Simulation summary

Compound; Case; Functional; Remark; Result
amorphous In-Ga-Zn oxide (In:Ga:Zn = 3:2:1); "O atom (bonded to 3 In and 1 Ga; 3.90 Å from the defect) at an O vacancy holding two H (charge +2; as one H on metal and a hydroxyl; the missing O was bonded to 2 In, 1 Ga and 1 Zn; nearest metals Ga at 1.9 Å, Zn at 2.4 Å, In at 2.7 Å, In at 3.0 Å and In at 3.7 Å)"; r²SCAN; "not checked against measurements; a learned potential made the glass; without the cell's charged background, about 0.2 eV higher per unit of positive charge; with the core hole its sign may differ"; "initial-state O 1s binding-energy shift (relative to its element's mean in the defect-free film) -0.34 eV; initial-state O 1s binding-energy shift (relative to the same atom without the defect) 0.26 eV"
the gas-phase dissociative electron attachment e⁻ + SnCl3I → SnCl2I + Cl⁻; -; CCSD(T)//ωB97X-D3(BJ); not checked against measurements; thermochemical threshold energy at 0 K -0.01 eV
ZrO₂ with the monoclinic P21/c structure and dual cation substitution by Gd (3.12%) and Nb (3.12%); fully relaxed, single Zr₃₀GdNbO₆₄ SQS; r2SCAN+rVV10; -; "density 5.929 g/cm³; effective polar phonon frequency 344 cm-1"
an O vacancy near the interface of amorphous HfO2 on monolayer WS2; 2.1 Å into the amorphous HfO2 from interface 1, at a site bonded to 3 Hf; HSE06+D3(BJ); "one site in one model; shallow levels aren't counted; a lower structure may be missing"; stable charge across the gap of monolayer WS2 2 e